{"formula": "gas-phase oxidative addition Ru(PhEt) + CH3CH2I → Ru(C2H5)(PhEt)I", "case": "PhEt: ethylbenzene", "xc": "PW6B95-D3(BJ)//ωB97X-D3(BJ) (ωB97X-V for some structures)", "remark": "the same calculation in ωB97M-V missed its lab check on transition metals' reaction enthalpies", "enthalpy change from reactants to products at 298 K [kJ/mol]": -303.8}
{"formula": "amorphous indium gallium zinc oxide with an atomic ratio of In:Ga:Zn = 1:1:4", "case": "Zn atom (bonded to 5 O; 3.82 Å from the defect) at an O vacancy (charge 0; the missing O was bonded to 2 Ga and 1 Zn; nearest metals Ga at 1.4 Å, Ga at 1.6 Å, Zn at 1.7 Å, Ga at 3.1 Å and Ga at 3.5 Å)", "xc": "LAK on r2SCAN geometries", "remark": "such values missed their lab check; a learned potential made the glass", "⁶⁷Zn quadrupole coupling constant (C_Q) [MHz]": 29.6}
{"formula": "amorphous Si3N4 film surface with NH2 and NH site densities of 4.3 and 4.3 nm⁻², respectively", "case": "reaction [C2F3O2]* + Ru(EtCp)2 → EtCp* + [C2F3O2]Ru(EtCp) (Ru(EtCp)2 = bis(ethylcyclopentadienyl)ruthenium) at a full inhibitor layer of CF3COOH (bound by CF3COOH + NH2* → C2O2F3* + NH3; 3.4 per nm²), less one molecule per cell,, 1.16 nm² cell", "xc": "optB88-vdW//r2SCAN+rVV10", "remark": "not checked against measurements; from a constrained structure, not a true saddle; its edge-sharing tetrahedra may be unusually reactive; one patch of a glass that a learned potential made; the slab has a lower form", "transition-state energy referenced to the reactants at infinite separation [eV]": 3.77, "ΔE‡ (from the adsorbed state) [eV]": 4.89}
{"formula": "a shorted capacitor of polar (Pca21) Hf0.5Zr0.5O2 (001) between N-ended WN(0001) electrodes", "case": "8 cation planes thick, ordered alloy, NiAs-type WN strained to fit the film, abrupt single-domain model, polarization counted from cubic fluorite", "xc": "r2SCAN+rVV10", "remark": "not checked against measurements; the electrode is strained by up to 7.2%; the relaxation didn't fully converge; an electrode reconstructed", "zero-field out-of-plane polarisation of the structure at the film centre, referenced to the cubic fluorite phase [μC cm⁻²]": 73.6, "dielectric displacement at the film centre [μC cm⁻²]": 77.6, "out-of-plane strain at the film center relative to bulk with the same in-plane lattice parameters [%]": -0.9}
{"formula": "C2H6/a-SiO2 with 4.1 surface OH groups per nm²", "case": "coverage 0.69 per nm², intact", "xc": "r2SCAN+rVV10", "remark": "this method missed its lab check; one small patch, and a learned potential made the glass; the surface is metastable, as it has a lower form", "adsorption energy (negative if bound) [eV]": -0.36}
{"formula": "H atom loss on electron ionization of gaseous SbH2(SiH3) leaving a rearranged SbH(SiH3)⁺ cation and 2 free electrons", "xc": "r2SCAN-D4//ωB97X-D3(BJ)", "remark": "not checked against measurements", "thermochemical threshold at 0 K [eV]": 10.88}
{"formula": "3C-SiC", "sg": "F-43m", "case": "O on C's site next to a vacancy of Si, 3C polytype, charge 0, spin 1, about C3v symmetry, nucleus: Si with 4 C at 1.83 to 1.91 Å, 1.83 Å from the atom with the most spin, mean of 3 alike", "xc": "HSE06", "remark": "the isotropic part lacks core polarization", "²⁹Si isotropic hyperfine coupling constant [MHz]": 12.8, "A_dip(²⁹Si) (A∥ = A_iso + 2A_dip) [MHz]": 0.12}
{"formula": "adsorbate-free Cu(111) surface", "case": "ordered monolayer of the phosphonic acid C18H39O3P (R-PO(OH)2 → RPO3H* + ½ H2, R = octadecyl)", "xc": "optB88-vdW on rev-vdW-DF2 geometries", "remark": "not checked against measurements; a small difference, which magnifies errors", "grafting energy per additional molecule between grafting densities of 3.64 and 4.55 nm⁻² (negative = favourable) [eV]": -3.6, "grafting energy per additional molecule between grafting densities of 4.55 and 5.21 nm⁻² (negative = favourable) [eV]": -3.8}
{"formula": "LuSi", "sg": "Cmcm", "case": "axes c < a < b", "xc": "RPBE + Boltzmann transport with electron-phonon scattering", "remark": "the same calculation in r2SCAN missed its lab check", "phonon-limited electrical resistivity along a at 295 K [μΩ-cm]": 54.4, "ρb(295 K), phonon-limited [μΩ-cm]": 33.1, "electron-phonon resistivity at 295 K along [001] [μΩ-cm]": 9.93, "phonon-limited resistivity 3/Tr(σ) at 295 K [μΩ-cm]": 20.1, "phonon-limited electron mean free path at 295 K, calculated as ρλ divided by the phonon-limited resistivity [nm]": 8.47}
{"formula": "Sb-substituted Si3Ge (P-4m2, 4.17% of the Si sublattice, dopant concentration 1.5×10²¹ cm⁻³)", "case": "ordered alloy, periodic array of neutral dopants, site beside 2 Si and 2 Ge, at the undoped r2SCAN lattice, site symmetry mm2, no spin-orbit coupling", "xc": "HSE06 on r2SCAN geometries", "remark": "not checked against measurements; another form is close in energy, and other methods may prefer it", "Fermi level position above the conduction band edge of the undoped host in the rigid-band approximation (RBA) at the same electron count [eV]": 0.540, "D(EF) for rigid bands of the pure host at matched electron density [per eV per cm³]": 6.8e+21}
{"formula": "Si(100)-(2×1) surface with one OH and one H per dimer and all OH groups aligned on one side of the row", "case": "HfCl4 adsorbed, 1.18 nm² cell", "xc": "ωB97M-V//r2SCAN+rVV10", "remark": "not checked against measurements", "adsorption energy for molecular (undissociated) adsorption, negative if favorable [eV]": -1.44}
{"formula": "isolated Li⁰–Au⁰ atom pair", "case": "lowest electronic state found, head-on collision, by centre-of-mass energy", "xc": "scalar-relativistic PBE0", "remark": "not checked against measurements", "turning-point distance for a collision energy of 1000 eV [angstrom]": 0.3583, "turning-point distance for a collision energy of 3000 eV [angstrom]": 0.2239}
{"formula": "heavily doped SiGe (F-43m) with 1.56% substitution of Ge by Al ([Al] = 3.7×10²⁰ cm⁻³)", "case": "ordered alloy, periodic array of neutral dopants, at the undoped r2SCAN lattice", "xc": "r²SCAN", "remark": "not checked against measurements", "average relative lattice constant change expected on relaxing the supercell [%]": 0.044, "linear lattice strain per unit dopant concentration [Å³]": 1.19, "theoretical ΔEg from dopant-induced strain only [eV]": 0.002}
{"formula": "amorphous In-Ga-Zn oxide (In:Ga:Zn = 5:1:3)", "case": "O atom (of a hydroxyl; neighbours Zn at 1.96 Å (which has 4 O), In at 2.20 Å (6 O), In at 2.63 Å (6 O); H at 0.997 Å; 1.0 Å from the defect) at interstitial H (charge +1; as a hydroxyl; nearest metals Zn at 2.4 Å, In at 2.5 Å, In at 2.8 Å, In at 3.0 Å and In at 3.1 Å)", "xc": "r²SCAN", "remark": "such values missed their lab check; a learned potential made the glass; the sign means little, as η is near 1", "NQCC C_Q for ¹⁷O [MHz]": 4.93, "electric field gradient asymmetry parameter": 0.75}
{"formula": "intermediate in the aqueous cleavage of the Si-Si bond of Si(OH)3-SiH3 (a cluster model of silicon) by water", "case": "6 further explicit waters, in pure water, associative path; at this point: adduct", "xc": "B3LYP-D4/C-PCM", "d(Si–Si) for the bond to the leaving group [angstrom]": 2.367}
{"formula": "gaseous Sr(OH)", "case": "name: hydroxostrontium", "xc": "binary-encounter-Bethe (BEB) theory on Hartree-Fock orbitals with an ωB97M-V threshold", "remark": "not checked against measurements", "total ionization cross section at an incident electron energy of 50 eV [Å²]": 7.29, "total ionization cross section at an incident electron energy of 70 eV [Å²]": 6.86, "total ionization cross section at an incident electron energy of 100 eV [Å²]": 6.15, "total ionization cross section at an incident electron energy of 200 eV [Å²]": 4.48, "total ionization cross section at an incident electron energy of 500 eV [Å²]": 2.50, "total ionization cross section at an incident electron energy of 1000 eV [Å²]": 1.49}